First-principles data

Q: What does r²SCAN+rVV10 give for the reaction Ru(C6H6)(chd) → Ru(chd)* + C6H6* (Ru(C6H6)(chd) = (benzene)(1,3-cyclohexadiene)ruthenium) at a full inhibitor layer of butanethiol (bound by BuSH → C4H9S* + ½ H2; 5.6 per nm²), less one molecule per cell, on pristine (100) surface of TiN (in-plane cell area 1.78 nm²) (remark: not checked against measurements; from a constrained structure, not a true saddle; its electronic state is in doubt; the inhibitors move aside, over an unknown barrier; the reference layer relaxed to a lower form)?
A: The transition-state energy relative to the separated reactants is 3.71 eV, the surface reaction barrier starting from the adsorbed state is 4.33 eV and the inhibitor-induced shift in transition-state energy (inhibited minus uninhibited surface, each at its best site) is 4.68 eV.

Task: estimate the r²SCAN+rVV10 result for the reaction HfCp(NMe2)3 → Hf(C5H5)(NMe2)2* + NMe2* (HfCp(NMe2)3 = (cyclopentadienyl)tris(dimethylamido)hafnium) at a full inhibitor layer of ethanol (bound by EtOH → C2H5O* + ½ H2; 4.7 per nm²) on bare Cu(111) (1.48 nm² cell) (remark: not checked against measurements; a surface atom is drawn up, over an unknown barrier; an unconfirmed saddle; includes a rearrangement of the surface; the inhibitors move aside, over an unknown barrier).
Answer: transition-state energy relative to the separated reactants 0.80 eV, surface reaction barrier starting from the adsorbed state 1.38 eV and inhibitor-induced shift in transition-state energy (inhibited minus uninhibited surface, each at its best site) 1.57 eV